DFT results

Within DFT (r2SCAN), Mg2ZnO3 (C2/m) (C2/m order with 50% unlike pairs) is found to have a lattice constant a of 15.51 Å, a cell length b of 2.988 Å, a lattice constant c of 5.172 Å, a density ρ of 4.760 g cm⁻³, a nearest-neighbor distance averaged over all atoms of 2.101 Å and a lattice angle β of the conventional cell of 109.4 °.

Li$_{2}$PdAl (F-43m, cubic) (constrained to the Li$_{2}$AgAl lattice) was studied in DFT (PBEsol), where its C$_{44}$ equals 40.00 GPa, its directionally averaged bare plasma frequency equals 7.047 eV, its orientationally averaged ρλ figure of merit equals 8.772 10⁻¹⁶ Ω m², its ν$_{H}$ equals 0.273, its longitudinal wave speed c$_{L}$ in a polycrystal equals 4.563 km s⁻¹ and its transverse elastic wave velocity in the polycrystal equals 2.548 km s⁻¹.

Within DFT (PBEsol), PbTi$_{2}$SnS$_{6}$ (P4/mmm, tetragonal) is found to have a heat of formation of -0.77 eV/atom.

MoOS (P4/nmm, tetragonal) was studied in PBE+D3(BJ), where its B$_{0}$ equals 85 GPa.

InAlB$_{2}$N$_{4}$ (Pm, monoclinic) (+2% biaxial strain parallel to (010)) was studied in PET-OMat-S (machine-learned potential), where its mean atomic volume equals 10.8 Å^3/atom.

Within PET-OMat-S (machine-learned potential), Rb$_{4}$CuSbBr$_{3}$ (P-6m2, hexagonal) is found to have a heat of formation of -1.11 eV/atom.

BaCaF4 (P4/mmm) was studied in DFT (PBE) (remark: doubtful), where its m$_{h}$* (harmonic average over directions) equals 2.688 m_0.

In$_{4}$GaAlN$_{6}$ (Cm, monoclinic) was studied in DFT (PBEsol), where its ⟨d$_{NN}$⟩ (N site, 4-fold coordination) equals 2.083 Å.

K2RuCl3Br3 (R3m) was studied in DFT (PBEsol), where its magnetization M equals 0.22 μB per atom.

MgCoO$_{2}$ (P3m1, trigonal) was studied in PET-OMat-S (machine-learned potential) (remark: not the ground state; without LO-TO splitting), where its highest Γ-point phonon frequency equals 512 1/cm.

Within PW91, a freestanding sheet of W$_{2}$Se$_{3}$S (+2% equibiaxial in-plane strain) is found to have an electron effective mass of 0.31 m_0.

WV$_{2}$MoO$_{10}$ (P-4, tetragonal) was studied in DFT (r2SCAN), where its electron effective mass equals 1.37 m_0.

Within DFT (LDA), TaVSi$_{4}$ (P2, monoclinic) (+2% biaxial strain parallel to (100)) is found to have a mean atomic volume of 13.6 Å^3/atom.

Li4FeCo3O8 (R-3m) was studied in DFT (PBE), where its largest single-site spin moment (m$_{max}$) equals 0.977 μB.

GeSi$_{3}$O$_{8}$ (P2/m, monoclinic) (-1.2% [100] uniaxial strain) was studied in DFT (PBE), where its first-shell Ge bond distance (max.) equals 1.947 Å and its mean ε$_{trans}$ equals 0.340 %.

Within DFT (PBEsol), Co$_{4}$HfZrSi$_{4}$ (C2/m, monoclinic) is found to have a mean atomic volume of 13.1 Å^3/atom.